DFT results

At the LDA level, Ni3Pt3CoMn (P-4m2, tetragonal) (biaxially strained by -1.5% in the (001) plane) shows a volume of 11.9 Å^3/atom.